DFT results

BN (F-43m), Cu on B's site, charge +1, spin 3/2, about Td symmetry, nucleus: B with 4 N at 1.55 to 1.56 Å, 5.13 Å from the atom with the most spin, mean of 12 alike
functional: PBEsol on HSE06 geometries
¹¹B Fermi contact term A$_{iso}$: 0.06 MHz
b(¹¹B) (A∥ = a + 2b): 0.31 MHz
boron-11 quadrupole coupling constant (QCC): -0.07 MHz
local spin population from Voronoi analysis: 0.004 electrons